First-principles data

amorphous indium zinc oxide (In:Zn = 1:3 in atomic ratio) with interstitial chlorine, charge -1, as a chloride ion, with Cl bonded to Zn at 2.51 Å, Zn at 2.53 Å, In at 2.71 Å, Zn at 2.75 Å by r2SCAN (remark: a learned potential made the glass) => wavenumber of the highest harmonic normal mode of the defect in a frozen host 278 cm-1, QTAIM charge of that Cl atom -0.68 e
an O vacancy with added H near the interface of amorphous SiO2 on amorphous InGaZnO4 (model 2), 3.4 Å into the amorphous InGaZnO4 from interface 2 by TASK (remark: one site in one model; the passivant doesn't stay bonded at the defect; includes a wider rearrangement of the stack; its depth differs with its charge; the same calculation in HSE06 missed its lab check) => ε(+3/+1) − E_VBM, a-InGaZnO₄ 1.28 eV
(001)-oriented SrRuO₃/P4mm-BaTiO₃/SrRuO₃ heterostructure with RuO₂-terminated electrodes under short-circuit boundary conditions, 17 cation planes thick, ending in BaO, cubic perovskite SrRuO3 strained to fit the film, abrupt single-domain model, with La in place of all the outermost cations at its top interface, polarized away from the top interface, planes counted from the interface that the polarization points away from by r²SCAN+rVV10 (remark: not checked against measurements) => out-of-plane polar off-centering of cations relative to anions in cation plane 13 0.11 Å, out-of-plane polar off-centering of cations relative to anions in cation plane 14 0.13 Å, out-of-plane polar off-centering of cations relative to anions in cation plane 15 0.11 Å, out-of-plane polar off-centering of cations relative to anions in cation plane 16 0.12 Å, out-of-plane polar off-centering of cations relative to anions in cation plane 17 0.14 Å
CMo₂ (Pbcn), interstitial H (Hᵢ) diffusion, at the highest saddle for diffusion along [001], H next to 3 Mo and 1 C by r2SCAN (remark: rough, from a coarse k-mesh) => Ω_rel 3.3 Å3
reactant complex of the gas-phase reaction Al(CH3CH(CH3)O)(CH3)2 + SiH(NH2)3 → AlH(CH3)2 + Si(NH2)3(OCH(CH3)2), singlet; second reactant: a molecular model of a hydride on nitride; surface modeled: silicon nitride by ωB97X-D3(BJ) => entropy relative to the separated reactants at 298 K and 1 bar -201.4 J/(mol K), Al–N bond length (additional bond between the reactants) 2.03 Å, Al–N Mayer BO (additional inter-reactant bond) 0.55, Hirshfeld group charge Q of the atoms originating from the first reactant -0.26 e
zinc-blende Si₀.₅Ge₀.₅ (F4̄3m), Zn in an interstitial position, an ordered alloy, in its lowest form at each charge by HSE06 (remark: not checked against measurements) => elastic dipole P at charge +2, Fermi level at the valence band maximum, with P_ij = P δ_ij (positive for expansion of the host) 7.4 eV
orthorhombic Hf0.5Zr0.5O2 between TiN(111) electrodes, model's only Zr atom bonded to four O and one Ti in the orthorhombic Hf0.5Zr0.5O2 in a stack by PBEsol on r²SCAN geometries (remark: atoms' shifts narrowly missed their lab check; one small model of the interface; the stack's own moments are left out; the shift's zero is unsure by a few tenths of an eV) => initial-state Zr 3d binding-energy shift (relative to the mean line 3 to 5.5 Å from the metal in the orthorhombic Hf0.5Zr0.5O2) -1.90 eV
single V atom on freestanding 1T-HfS₂ monolayer with two S vacancies at nearest sites on opposite faces by rev-vdW-DF2 on r²SCAN+rVV10 geometries (remark: the same calculation in r2SCAN+rVV10 missed its lab check) => binding energy at the most stable site, relative to the free atom (positive = bound) 4.03 eV, ΔE_TS for atom permeation, referenced to the gas-phase atom -2.54 eV, lowest-energy-site energy with respect to an adatom on the pristine monolayer -0.17 eV, transition-state energy for passing through the sheet, relative to an adatom on the pristine sheet 1.33 eV